According to DFT-PBEsol, a titanium-on-niobium substitution (6-fold site) in LuAlNb₂O₈ (P1) (1 out of 6) (remark: doubtful: it relaxed to a cell whose proportions differ from the given one's by over 8%) has a M_tot per cell of 1 μ_B and a largest atomic spin magnetic moment of 0.264 μ_B.
At the LAK level, Pb substituting for Na in RbNaS (P4/nmm) (1 in 8) shows a M_tot per cell of 1 μ_B and a largest atomic spin magnetic moment of 0.233 μ_B.
According to DFT-PBEsol, a tin-on-arsenic substitution in H₂CuFe₂As₂O₁₀ (P-1) (1 out of 4) (remark: not the ground state; doubtful: the cell isn't fully relaxed) has a M_tot per cell of 17 μ_B and a largest atomic spin magnetic moment of 3.796 μ_B.
At the DFT-r2SCAN level, Cd substituting for Ti in Sn2TiO4 (P42/mbc) (1 in 4) (remark: doubtful: the moment doesn't fit the electron count, so bands are partly filled on this k-mesh) shows a M_tot per cell of 1 μ_B and a largest atomic spin magnetic moment of 0.080 μ_B.
According to DFT-PBEsol, a lutetium-on-gadolinium substitution in M'-GdTaO₄ (1 out of 4) has a M_tot per cell of 21 μ_B and a largest atomic spin magnetic moment of 6.799 μ_B.
At the r2SCAN+rVV10 level, a magnesium-on-aluminum substitution (site 1 of 2) in In₂Al₃N₅ (C2) (1 out of 9) shows a M_tot per cell of 1 μ_B and a largest atomic spin magnetic moment of 0.169 μ_B.
At the DFT-PBEsol level, a germanium-on-silicon substitution in Sr₃Fe₃Si₂NbO₁₄ (P321) (1 out of 6) (remark: not the ground state) shows a M_tot per cell of 45 μ_B and a largest atomic spin magnetic moment of 3.715 μ_B.
According to TASK, a tin-on-antimony substitution in Sr₄PSbI₂ (P2/m) (1 out of 4) has a M_tot per cell of 0.986 μ_B and a largest atomic spin magnetic moment of 0.380 μ_B.
At the DFT-PBEsol level, Re substituting for Pb in beta-PbO (Pbcm) (1 in 16) (remark: doubtful: the moment doesn't fit the electron count, so bands are partly filled on this k-mesh) shows a M_tot per cell of 0.852 μ_B and a largest atomic spin magnetic moment of 0.425 μ_B.
According to MS1, a hafnium-on-indium substitution in MgInAlTe₄ (I-4) (1 out of 5) has a M_tot per cell of 0.999 μ_B and a largest atomic spin magnetic moment of 0.569 μ_B.
At the DFT-PBEsol level, H substituting for O in GdVO4 (I41/amd) (1 in 24) shows a M_tot per cell of 42.93 μ_B and a largest atomic spin magnetic moment of 6.882 μ_B.
At the PBEsol+U level, a titanium-on-germanium substitution in GeCu₂O₄ (C2/c) (1 out of 4) shows a M_tot per cell of 0.000 μ_B and a largest atomic spin magnetic moment of 0.690 μ_B.
According to DFT (LDA), a neutral copper interstitial defect in CrAs₂ (Pnn2) (periodic cell with 36 atoms) (remark: doubtful: the moment doesn't fit the electron count, so bands are partly filled on this k-mesh) has a M_tot per cell of 0.552 μ_B and a largest atomic spin magnetic moment of 2.051 μ_B.
According to BEEF-vdW, a hydrogen-on-oxygen substitution (2-fold site) in wolframite-type ZnMoO₄ (1 out of 16) has a M_tot per cell of 1 μ_B and a largest atomic spin magnetic moment of 0.762 μ_B.
At the BLYP level, a silicon-on-vanadium substitution in B-V₂O₅ (1 out of 8) shows a M_tot per cell of 1 μ_B and a largest atomic spin magnetic moment of 0.689 μ_B.
According to RS-DDH, a rhodium-on-magnesium substitution in chalcopyrite MgSiAs₂ (1 out of 16) has a M_tot per cell of 1 μ_B and a largest atomic spin magnetic moment of 0.503 μ_B.
At the DFT-PBEsol level, a germanium-on-phosphorus substitution in H₆PNO₄ (I-42d) (1 out of 4) (remark: doubtful: it relaxed to a cell whose proportions differ from the given one's by over 8%) shows a M_tot per cell of 1 μ_B and a largest atomic spin magnetic moment of 0.091 μ_B.
According to DFT (LDA), a copper-on-germanium substitution in thortveitite-type Sc₂Ge₂O₇ (25% Cu-doped) has a M_tot per cell of 3 μ_B and a largest atomic spin magnetic moment of 0.905 μ_B.
At the DFT-PBEsol level, a bromine-on-oxygen substitution (3-fold site) in wolframite-type ZnWO₄ (1 out of 16) shows a M_tot per cell of 1 μ_B and a largest atomic spin magnetic moment of 0.245 μ_B.
According to DFT (LDA), a neutral indium vacancy (site 2 of 3) in In₃Al₂P₅ (Cm) (periodic cell with 30 atoms) (remark: doubtful: the moment doesn't fit the electron count, so bands are partly filled on this k-mesh) has a M_tot per cell of 1.746 μ_B and a largest atomic spin magnetic moment of 0.529 μ_B.
According to r2SCAN+D3(BJ), a tungsten-on-tantalum substitution in NaBi₂TaO₆ (R3) (1 out of 4) has a M_tot per cell of 1 μ_B.
According to mBEEF, a copper-on-manganese substitution in MnSe (I-4m2) (1 out of 16) has a M_tot per cell of 4 μ_B and a largest atomic spin magnetic moment of 4.392 μ_B.
According to DFT-PBEsol, a neutral indium vacancy (site 2 of 2) in In₂GaAl₃P₆ (P3m1) (periodic cell with 36 atoms) (remark: doubtful) has a M_tot per cell of 0.086 μ_B and a largest atomic spin magnetic moment of 0.009 μ_B.
At the DFT-r2SCAN level, a neutral Cl vacancy (site 3 of 3) in TlZnCl3 (Cc) (30-atom cell) shows a M_tot per cell of 1 μ_B and a largest atomic spin magnetic moment of 0.114 μ_B.